We ran r2SCAN on MoNiP (Pnma) and found that its mean interband ε2 from 800 to 2500 nm is 33.
We ran r²SCAN+rVV10 on alpha-Ti(HAsO4)2·H2O and found that its field gradient Vzz (Ti) is -0.43 ×10²¹ V/m², its field gradient's asymmetry (Ti) is 0.67, its quadrupole coupling size (Ti) is 2.56 MHz and its highest NQR line (Ti) is 0.522 MHz.